Computed values

BH on Rh(100) / rev-vdW-DF2 (remark: this method missed its lab check; some starts fell apart, so it may be short-lived) / formation energy relative to BH3(g) and H2(g): -2.48 eV